Simulation summary

1. Si diffusion along the (21-31) twin boundary in hcp Ru: DFT (PBEsol) (remark: the same calculation in r2SCAN missed its lab check) ΔE$_{sub}$ of Si relative to the most stable Si state there 0.00 eV, relative energy of the substitutional Si–vacancy pair on Ru sites, referenced to the most stable Si state there 1.52 eV, relative stability of the Si interstitial/interstitialcy (energy above the lowest-energy Si state there) 0.40 eV
2. migration of Si atoms through the bulk tungsten lattice: DFT (r2SCAN) (remark: this method missed its lab check) ΔE$_{sub}$ of Si relative to the most stable Si state there 0.00 eV, relative energy of the substitutional Si–vacancy pair on W sites, referenced to the most stable Si state there 3.23 eV